Q: What does LDA give for VTa₃O₈ [P2/m, #10] ((001) in-plane biaxial strain of +2%)?
A: The electronic density of states near the Fermi level (within about 0.4 eV) is 0.508 states/eV per atom, the electron spin polarization in an energy window around EF is 31.18 % and the largest local spin magnetic moment μ_spin is 1.683 Bohr magnetons.

Q: What does PBEsol give for SrAl2HfO6 [P4/mmm]?
A: The computed minimum vertical band gap is 2.687 eV.

Q: What does PBEsol give for TaScO₄ [P4̄m2, #115]?
A: The computed minimum vertical band gap is 2.896 eV.

Q: What does PBEsol give for Al₂AgCuSe₄ [I4̄, #82] ((001) in-plane biaxial strain of -2%)?
A: The volume per atom is 22 Å³ per atom.

Q: What does HSE06 give for RuAsP [Pmn2₁, #31]?
A: The computed minimum vertical band gap is 1.593 eV.

Q: What does LAK give for a sheet of NbOBrI (-0.75% biaxial strain in its plane)?
A: The conduction-band effective mass is 0.58 m_0.

Task: estimate the PBEsol result for orthorhombic MnLiO₂ ((010) in-plane biaxial strain of +1.5%).
Answer: magnetic moment per atom 0.0 μ_B/atom

Task: estimate the MACE-MPA-0 (machine-learned potential) result for NbVC₂ [P6̄m2, #187].
Answer: bulk modulus 207 GPa

Q: What does LDA give for Co₄N [P4̄3m, #215]?
A: The magnetic moment per atom is 0.8 μ_B/atom.

Task: estimate the MACE-MPA-0 (machine-learned potential) result for Co₆MoTa [P4/mmm, #123] (under biaxial strain of +4.5% in the (001) plane, other dimensions fixed).
Answer: E_strained − E_unstrained 68.53 meV per atom and direction-averaged in-plane stress σip (positive for tension) 18.27 GPa

Q: What does PET-OMat-S (machine-learned potential) give for Ag2Se [I4/mmm]?
A: The min. optical phonon freq. at Γ (imag. as negative) is 37.07 cm^-1.

Q: What does PBE give for Al4PAsSb2 [Ama2]?
A: The computed minimum vertical band gap is 0.937 eV.

Task: estimate the PBE result for Ru3Ni [P-6m2].
Answer: a-axis length 2.697 Å, unit-cell parameter c 8.380 Å, calculated density 11.38 g/cm3, mean nearest-neighbour (NN) spacing 2.604 Å, minimum distance from Ni to its nearest neighbors 2.597 Å and maximum first-shell Ni–neighbour separation r_max 2.697 Å

Task: estimate the r²SCAN result for TiGeO₄ [F4̄3m, #216] (at 6 GPa).
Answer: a-axis length 8.026 Å, calculated density 2.371 g/cm3, minimum distance from Ti to its nearest neighbors 1.769 Å, maximum first-shell Ti–neighbour separation r_max 1.769 Å and volume strain εV -4.938 %

Q: What does PBEsol give for TiCdPr₂O₆ [Fm3̄m, #225]?
A: The calculated density is 6.918 g/cm3, the mean nearest-neighbour (NN) spacing is 2.106 Å, the a-axis length is 8.024 Å and the mean distance between the cadmium site and the 6 closest atoms is 2.117 Å.

Q: What does PBE give for zinc-blende CdS?
A: The Poisson's ratio (Voigt–Reuss–Hill average) is 0.355, the longitudinal sound speed in the polycrystalline material is 4.098 km s⁻¹, the S-wave velocity of the polycrystalline material is 1.944 km s⁻¹ and the θD from elastic constants is 219.3 K.
Measurements on CdS (P63mc) find a longitudinal speed of sound of 4.5 km/s (300 K), a transverse speed of sound of 1.8 km/s (300 K) and a Debye temperature of 219 K. Measurements on CdS (hexagonal, P63mc) find a Poisson's ratio of 0.38 (293 K, polycrystal average from single-crystal data).

Q: What does MACE-MPA-0 (machine-learned potential) give for Ti₂NaLaO₆ [P4/mmm, #123]?
A: The ΔHf is -3.2 eV/atom.

Q: What does r²SCAN give for PbCs₂ClF₆ [Fm3̄m, #225]?
A: The electronic density of states near the Fermi level (within about 0.2 eV) is 0.947 states/eV per atom.

Task: estimate the PET-OMat-S (machine-learned potential) result for NiFe₅ [Cmmm, #65].
Answer: bulk modulus 146 GPa

Task: estimate the PBEsol result for Ta₆CP₅ [P2/m, #10].
Answer: volume per atom 15 Å³ per atom

Task: estimate the PBEsol result for PbSi₂Ge₃ [P3m1, #156].
Answer: electronic density of states near the Fermi level (within about 0.2 eV) 0.162 states/eV per atom

Q: What does optB88-vdW give for CaSrAsI [Pmm2, #25] ((001) in-plane biaxial strain of -0.5%)?
A: The reciprocal of the direction-averaged inverse hole effective mass is 0.869 m_0.

Q: What does PET-OMat-S+D3(BJ) (machine-learned potential) give for CaNa₂OF₂ [P4/mmm, #123]?
A: The volume per atom is 17 Å³ per atom.

Task: estimate the HSE06 result for ordered Hg₀.₇₅Zn₀.₂₅Te [P4̄m2, #115] ((001) in-plane biaxial strain of -1.2%).
Answer: computed minimum vertical band gap 0.230 eV

Q: What does HSE06@PBE give for ordered MoS₁.₂₅Se₀.₇₅ [Cm, #8]?
A: The computed Eg is 1.2 eV.

Q: What does r²SCAN give for AlB2N2P [P3m1]?
A: The conduction-band effective mass is 0.40 m_0.

Task: estimate the HSE06@PBE result for ordered Ga₀.₅Al₀.₅Sb [Cm, #8] ((001) in-plane biaxial strain of +2.4%).
Answer: computed Eg 0.6 eV

Task: estimate the revTPSS result for Ti₂PbSrO₆ [P4/mmm, #123] ((001) in-plane biaxial strain of +1.5%).
Answer: volume per atom 12 Å³ per atom

Task: estimate the WC result for InP [I4/mcm, #140].
Answer: electronic density of states near the Fermi level (within about 0.2 eV) 0.560 states/eV per atom

Task: estimate the PBEsol result for YLaN₂ [P4/mmm, #123].
Answer: volume per atom 16 Å³ per atom

Q: What does LDA give for a 2D form of ordered In₀.₇₅Ga₀.₂₅Se₀.₇₅S₀.₂₅ (biaxial in-plane strain ε = +0.75%)?
A: The E_vac − E_CBM is 4.9 eV.

Q: What does PBE give for Tl₃I₂Br [P6̄m2, #187]?
A: The bulk modulus is 14 GPa.